Computed values

Pt₅Cu₂Al in Pbam, orthorhombic was studied in r2SCAN meta-GGA, where its quadrupole coupling size (Al) equals 5.75 MHz and its highest NQR line (Al) equals 1.59 MHz.

Within r2SCAN+rVV10, CaGaSb in Pnma is found to have a quadrupole coupling size (Ga) of 18.9 MHz, a highest NQR line (Ga) of 9.71 MHz, a field gradient Vzz (Sb) of -18.8 ×10²¹ V/m², a field gradient's asymmetry (Sb) of 0.29, a quadrupole coupling size (Sb) of 247 MHz and a highest NQR line (Sb) of 72.8 MHz.

Within r2SCAN meta-GGA, MgSc₈S₄ in I4/m, tetragonal is found to have a quadrupole coupling size (S) of 1.65 MHz and a highest NQR line (S) of 0.840 MHz.

Within r2SCAN+rVV10, CuInSe₂ in P3m1, trigonal is found to have a quadrupole coupling size (In) of 204 MHz and a highest NQR line (In) of 34.0 MHz.

Within r2SCAN+rVV10, K₃ScSb₂Se₆ in C2/m, monoclinic is found to have a quadrupole coupling size (Sb) of 11.0 MHz and a highest NQR line (Sb) of 3.31 MHz.

Within r2SCAN+rVV10, C₅H₅BrCuN₃O₂ in P2₁/c, monoclinic is found to have a quadrupole coupling size (Br) of 125 MHz and a highest NQR line (Br) of 68.1 MHz.

Sr₂LaOsO₆ in P2₁/c, monoclinic was studied in r2SCAN meta-GGA, where its quadrupole coupling size (La) equals 18.4 MHz and its highest NQR line (La) equals 3.85 MHz.

Sr₃Ga₂Ge₂ in C2/m, monoclinic was studied in r2SCAN meta-GGA, where its quadrupole coupling size (Ge) equals 52.7 MHz and its highest NQR line (Ge) equals 8.60 MHz.

Within r2SCAN meta-GGA, Li₂BaMg₂Ge₂ in R3̄m, rhombohedral is found to have a quadrupole coupling size (Ba) of 35.9 MHz, a highest NQR line (Ba) of 18.0 MHz, a field gradient Vzz (Mg) of -0.40 ×10²¹ V/m², a field gradient's asymmetry (Mg) of 0.00, a quadrupole coupling size (Mg) of 1.95 MHz and a highest NQR line (Mg) of 0.584 MHz.

Ti₃NiIr₂GaAl₂ in Amm2, orthorhombic was studied in r2SCAN meta-GGA, where its quadrupole coupling size (Ga) equals 22.3 MHz, its highest NQR line (Ga) equals 11.2 MHz, its field gradient Vzz (Al) equals 1.49 ×10²¹ V/m², its field gradient's asymmetry (Al) equals 0.20, its quadrupole coupling size (Al) equals 5.28 MHz and its highest NQR line (Al) equals 1.57 MHz.

TiTaV₂O₆ in P1, triclinic was studied in r2SCAN+U, where its quadrupole coupling size (Ta) equals 713 MHz and its highest NQR line (Ta) equals 152 MHz.

MnAl in P4/nmm was studied in r2SCAN meta-GGA, where its quadrupole coupling size (Al) equals 4.95 MHz and its highest NQR line (Al) equals 1.48 MHz.